The (10-11) surface plane of SrMgAu2Ga2 in P-3m1 (top layer Mg, then Au and, on the other side, top layer Au, then Ga) was studied in r²SCAN, where its mean surface energy equals 0.95 J/m² and its mean tensile surface stress averaged over directions equals 0.5 N/m.
The (100) surface plane of Ca2Ir3PdGa4 in P-4m2 (top layer CaIrPdGa2, then CaIr2Ga2 and, on the other side, top layer CaIr2Ga2, then CaIrPdGa2) was studied in r²SCAN, where its mean surface energy equals 1.34 J/m² and its mean tensile surface stress averaged over directions equals 1.1 N/m.
Within r²SCAN, the (010) surface plane of Ce2NiB10 in Pbam (top layer B, then Ni and, on the other side, top layer 2 B, then Ce) is found to have a mean surface energy of 2.47 J/m² and a mean tensile surface stress averaged over directions of 0.7 N/m.
Within r²SCAN, the (0001) surface plane of ScZrAu2Ga2 in P-6m2 (top layer Sc, then Au and, on the other side, top layer Au, then Ga) is found to have a mean surface energy of 1.31 J/m² and a mean tensile surface stress averaged over directions of 0.2 N/m.